PET-OMat-S (machine-learned potential) predicts that Ni5 Te8 (P-3m1, No. 164) has a formation energy of -0.22 eV atom⁻¹.
PBEsol predicts that neutral Vac_Ge in Ge1 N4 Si2 (P2_1/m, No. 11) (28-atom simulation cell) has a total magnetic moment per cell of 3.999 μB and a largest local spin magnetic moment μ_spin of 0.612 μB.
revPBE predicts that Al5 Ni2 (R-3m, No. 166) (remark: doubtful: it includes the strain energy of another functional's geometry) has a formation energy of -0.25 eV atom⁻¹.
revPBE predicts that the (110) face of molybdenum (17.9-Å-thick slab) (remark: doubtful: it includes the strain energy of another functional's geometry) has a surface energy per unit area of 2.78 J/m². In the lab, Mo (bcc, Im-3m) shows a mean surface energy of 2.2 J/m².
PBEsol gives Ag2 Ga1 Li1 (Fm-3m, No. 225) an electronic density of states near the Fermi level (within about 0.4 eV) of 0.293 states/eV per atom.
PBEsol predicts that the (11-20) face of Ag2 Ba2 C1 S1 (P-6m2, No. 187) (6.4-Å-thick slab) has an electronic density of states near the Fermi level (within about 0.2 eV) of 0.597 states/eV per atom.
SevenNet-l3i5+D3(BJ) (machine-learned potential) predicts that the (0001) face of beta-silicon nitride (7.3-Å-thick slab) has a surface energy per unit area of 3.11 J/m². As measured, Si3N4 (phase not stated) has a mean surface energy of 1.8 J/m² (clean powder).
HSE06@PBE predicts that the (100) face of O4 Si1 Sn1 (P-42_1m, No. 113) (6.7-Å-thick slab) has a calculated E_g^dir of 3.654 eV.